Computed values

copper volume diffusion in crystalline fcc gold; PBEsol (remark: the same calculation in r2SCAN missed its lab check); ΔE_sub of Cu relative to the most stable Cu state there 0.00 eV; energy of the Cu_Au–v_Au pair above the most favourable Cu configuration there 0.60 eV